HSE06 hybrid DFT gives N on the Te site in MgCdTe$_{2}$ in No. 156 (on the 1b lattice site, (x, y, z) = (1/3, 2/3, 0.12)) an acceptor ionization energy (0/-1) of 0.24 eV and a (0/-1) CTL below the CBM of 1.98 eV.

r2SCAN+rVV10 with HSE06 band edges predicts that interstitial Te in Sc2GeTe4 in C2/m (in the growth that favours it most) (remark: further charges may be stable) has a defect formation energy at mid-gap of 1.85 eV.

r2SCAN meta-GGA gives a (20$\bar{1}$)-oriented MoMn$_{2}$P$_{12}$ surface in No. 15 (top layer P, then P, P and P, from the bulk band edges) an ionization potential of 5.49 eV.

r2SCAN meta-GGA predicts that migration of the Ca$_{Zn}$–V$_{Zn}$ pair in zinc-blende ZnTe in No. 216 (doubly negative) has an energy barrier for three-dimensional migration of 1.65 eV and a maximum E$_{saddle}$ among steps that move the dopant of 0.35 eV.